First-principles data

amorphous oxide with a metal composition of In:Ga:Zn = 3:2:1, O atom (neighbours Ga at 1.79 Å (which has 4 O), Zn at 1.99 Å (5 O), In at 2.17 Å (6 O); 3.92 Å from the defect) at an O vacancy (charge 0; the missing O was bonded to 2 In, 1 Ga and 1 Zn; nearest metals In at 1.7 Å, Ga at 1.8 Å, Zn at 2.2 Å, In at 2.4 Å and In at 3.4 Å) | r2SCAN with a full core hole (remark: such values missed their lab check; a learned potential made the glass) | shift in the O K-edge absorption threshold with respect to the same atom without the defect: -0.42 eV | centre-of-gravity shift of the O K-edge absorption spectrum with respect to the same atom in the defect-free cell: 0.12 eV
a-InGaZnO4 cooled at a rate of 270 × 10¹² K/s, O atom (neighbours Ga at 1.86 Å (which has 4 O), Zn at 2.05 Å (5 O), Ga at 2.06 Å (3 O), In at 2.36 Å (5 O); 2.63 Å from the defect) at an O vacancy (charge 0; the missing O was bonded to 2 In, 1 Ga and 1 Zn; nearest metals Ga at 1.5 Å, Zn at 2.2 Å, In at 2.3 Å, In at 2.8 Å and Ga at 3.3 Å) | LAK with a full core hole on r2SCAN geometries (remark: such values missed their lab check; a learned potential made the glass) | shift in the O K-edge absorption threshold with respect to the same atom without the defect: -0.05 eV | centre-of-gravity shift of the O K-edge absorption spectrum with respect to the same atom in the defect-free cell: -0.30 eV
non-crystalline Ga-Zn oxide of metal composition Ga:Zn = 1:5, O atom (neighbours Zn at 1.87 Å (which has 3 O), Zn at 1.89 Å (4 O), Zn at 1.89 Å (4 O), Zn at 2.20 Å (5 O); 3.66 Å from the defect) at an O vacancy (charge +2; the missing O was bonded to 4 Zn; nearest metals Zn at 2.3 Å, Zn at 2.4 Å, Zn at 2.6 Å, Zn at 3.3 Å and Zn at 3.4 Å) | r2SCAN with half a core hole (remark: such values missed their lab check; a learned potential made the glass) | shift in the O K-edge absorption threshold with respect to the same atom without the defect: -0.41 eV | centre-of-gravity shift of the O K-edge absorption spectrum with respect to the same atom in the defect-free cell: -0.16 eV
amorphous oxide with a metal composition of In:Ga:Zn = 2:1:3, O atom (of a hydroxyl; neighbours Ga at 1.98 Å (which has 4 O), Zn at 2.25 Å (5 O), In at 2.29 Å (6 O); H at 0.975 Å; 0.97 Å from the defect) at interstitial H (charge +1; as a hydroxyl; nearest metals Ga at 2.4 Å, Zn at 2.6 Å, Zn at 2.7 Å, In at 2.7 Å and Ga at 3.0 Å) | r2SCAN with a full core hole (remark: such values missed their lab check; a learned potential made the glass) | shift in the O K-edge absorption threshold with respect to the same atom without the defect: 1.46 eV | centre-of-gravity shift of the O K-edge absorption spectrum with respect to the same atom in the defect-free cell: 0.52 eV
non-crystalline In-Ga oxide of metal composition In:Ga = 1:2, O atom (neighbours Ga at 1.81 Å (which has 4 O), In at 2.08 Å (5 O), In at 2.26 Å (5 O); 2.54 Å from the defect) at an O vacancy (charge 0; the missing O was bonded to 2 In and 1 Ga; nearest metals Ga at 1.5 Å, In at 1.8 Å, In at 2.3 Å, Ga at 3.4 Å and Ga at 3.4 Å) | r2SCAN with a full core hole (remark: such values missed their lab check; a learned potential made the glass) | shift in the O K-edge absorption threshold with respect to the same atom without the defect: -0.49 eV | centre-of-gravity shift of the O K-edge absorption spectrum with respect to the same atom in the defect-free cell: -0.27 eV
amorphous oxide with a metal composition of In:Ga:Zn = 1:4:1, O atom (of a hydroxyl; neighbours Ga at 1.93 Å (which has 4 O), In at 2.21 Å (5 O); H at 0.974 Å; 0.97 Å from the defect) at interstitial H (charge +1; as a hydroxyl; nearest metals Ga at 2.4 Å, Ga at 2.6 Å, In at 2.6 Å, Zn at 2.8 Å and In at 3.3 Å) | r2SCAN with half a core hole (remark: such values missed their lab check; a learned potential made the glass; includes a lasting rearrangement of the glass) | shift in the O K-edge absorption threshold with respect to the same atom without the defect: 2.07 eV | centre-of-gravity shift of the O K-edge absorption spectrum with respect to the same atom in the defect-free cell: 1.27 eV
non-crystalline Ga-Zn oxide of metal composition Ga:Zn = 1:2, O atom (neighbours Ga at 1.83 Å (which has 4 O), Ga at 1.95 Å (5 O), Zn at 2.14 Å (4 O), Zn at 2.37 Å (5 O); 2.97 Å from the defect) at an O vacancy (charge +2; the missing O was bonded to 2 Ga and 1 Zn; nearest metals Zn at 2.8 Å, Ga at 2.9 Å, Ga at 3.0 Å, Zn at 3.0 Å and Ga at 3.3 Å) | r2SCAN with a full core hole (remark: such values missed their lab check; a learned potential made the glass; includes a lasting rearrangement of the glass) | shift in the O K-edge absorption threshold with respect to the same atom without the defect: 0.28 eV | centre-of-gravity shift of the O K-edge absorption spectrum with respect to the same atom in the defect-free cell: -0.16 eV
non-crystalline In-Zn oxide of metal composition In:Zn = 1:5, O atom (neighbours Zn at 2.07 Å (which has 4 O), In at 2.11 Å (4 O), In at 2.12 Å (4 O), Zn at 2.23 Å (4 O); 2.32 Å from the defect) at an O vacancy (charge +2; the missing O was bonded to 3 In and 1 Zn; nearest metals In at 2.3 Å, In at 2.4 Å, In at 2.7 Å, Zn at 2.8 Å and Zn at 3.2 Å) | r2SCAN with a full core hole (remark: such values missed their lab check; a learned potential made the glass) | shift in the O K-edge absorption threshold with respect to the same atom without the defect: -0.35 eV | centre-of-gravity shift of the O K-edge absorption spectrum with respect to the same atom in the defect-free cell: -0.52 eV
non-crystalline In-Ga oxide of metal composition In:Ga = 2:1, O atom (neighbours Ga at 1.86 Å (which has 4 O), In at 2.11 Å (5 O), In at 2.11 Å (6 O); 2.78 Å from the defect) at an O vacancy (charge +2; the missing O was bonded to 3 In and 1 Ga; nearest metals In at 2.4 Å, Ga at 2.5 Å, In at 2.5 Å, In at 2.6 Å and Ga at 3.3 Å) | r2SCAN with a full core hole (remark: such values missed their lab check; a learned potential made the glass; includes a lasting rearrangement of the glass) | shift in the O K-edge absorption threshold with respect to the same atom without the defect: -0.12 eV | centre-of-gravity shift of the O K-edge absorption spectrum with respect to the same atom in the defect-free cell: 0.10 eV
amorphous oxide with a metal composition of In:Ga:Zn = 5:1:6, O atom (neighbours Ga at 1.86 Å (which has 3 O), Zn at 1.96 Å (4 O), Zn at 2.02 Å (5 O), Zn at 2.03 Å (5 O); 2.9 Å from the defect) at an O vacancy (charge 0; the missing O was bonded to 1 In, 1 Ga and 2 Zn; nearest metals Ga at 1.4 Å, Zn at 1.6 Å, Zn at 1.7 Å, In at 2.7 Å and Zn at 3.3 Å) | r2SCAN with a full core hole (remark: such values missed their lab check; a learned potential made the glass) | shift in the O K-edge absorption threshold with respect to the same atom without the defect: -0.49 eV | centre-of-gravity shift of the O K-edge absorption spectrum with respect to the same atom in the defect-free cell: 0.12 eV
amorphous oxide with a metal composition of In:Ga:Zn = 2:3:1, O atom (neighbours Ga at 1.88 Å (which has 4 O), In at 2.05 Å (5 O), In at 2.36 Å (7 O), In at 2.44 Å (6 O); 2.31 Å from the defect) at an O vacancy (charge +2; the missing O was bonded to 3 In and 1 Ga; nearest metals In at 2.4 Å, In at 2.4 Å, In at 2.5 Å, Ga at 2.6 Å and Ga at 2.6 Å) | r2SCAN with a full core hole (remark: such values missed their lab check; a learned potential made the glass; includes a lasting rearrangement of the glass) | shift in the O K-edge absorption threshold with respect to the same atom without the defect: -0.13 eV | centre-of-gravity shift of the O K-edge absorption spectrum with respect to the same atom in the defect-free cell: 0.09 eV
amorphous oxide with a metal composition of In:Ga:Zn = 2:1:1, O atom (of those within 4 Å) whose 1s level changes most at an O vacancy (charge 0) | LAK with a full core hole on r2SCAN geometries (remark: such values missed their lab check; a learned potential made the glass; some sites may ionize in a larger cell; some sites include a lasting rearrangement of the glass) | shift in the O K-edge onset energy relative to the same atom in the defect-free structure, highest value among 33 sites: 0.36 eV | 1σ width of the distribution of O K-edge absorption onset shifts over 33 sites: 0.35 eV | O K-edge onset shift relative to the same atom without the defect, averaged over the 4 sites bonded to 2 In and 1 Ga: -0.29 eV | O K-edge NEXAFS onset shift from the defect-free reference at the same atom, averaged over 6 sites with 2 In, 1 Ga and 1 Zn nearest neighbors: -0.11 eV | shift of the O K-edge absorption onset relative to the same atom without the defect, mean over the 3 sites bonded to 3 In: -0.54 eV
non-crystalline Ga-Zn oxide of metal composition Ga:Zn = 5:1, O atom (neighbours Ga at 1.82 Å (which has 4 O), Ga at 1.91 Å (4 O), Ga at 2.06 Å (6 O); 2.67 Å from the defect) at an O vacancy (charge 0; the missing O was bonded to 3 Ga; nearest metals Ga at 1.6 Å, Ga at 1.6 Å, Ga at 2.3 Å, Ga at 3.3 Å and Ga at 3.7 Å) | LAK with a full core hole on r2SCAN geometries (remark: such values missed their lab check; a learned potential made the glass) | shift in the O K-edge absorption threshold with respect to the same atom without the defect: -0.27 eV | centre-of-gravity shift of the O K-edge absorption spectrum with respect to the same atom in the defect-free cell: -0.02 eV
non-crystalline In-Zn oxide of metal composition In:Zn = 5:1, O atom (neighbours Zn at 2.00 Å (which has 4 O), In at 2.06 Å (4 O), In at 2.18 Å (6 O), In at 2.33 Å (6 O); 3.22 Å from the defect) at an O vacancy (charge 0; the missing O was bonded to 3 In and 1 Zn; nearest metals In at 1.8 Å, Zn at 2.4 Å, In at 2.6 Å, In at 2.7 Å and In at 3.0 Å) | LAK with a full core hole on r2SCAN geometries (remark: such values missed their lab check; a learned potential made the glass; it may ionize in a larger cell) | shift in the O K-edge absorption threshold with respect to the same atom without the defect: -0.23 eV | centre-of-gravity shift of the O K-edge absorption spectrum with respect to the same atom in the defect-free cell: 0.42 eV